Simulation summary

With HSE06, we obtain for an N dangling bond (backed by two Si) with added F near the interface of Si3N4 on the polar faces of GaN (2.7 Å into the amorphous Si3N4 from interface 1, the Ga face, (0001), of GaN against Si3N4) (remark: one site in one model; the site was built around H, so may be tight; a lower structure may be missing; not checked against measurements) an E_B for F relative to F_i 4.7 Å into a-Si₃N₄ (E_F at GaN VBM, E_B > 0 bound) of 0.32 eV.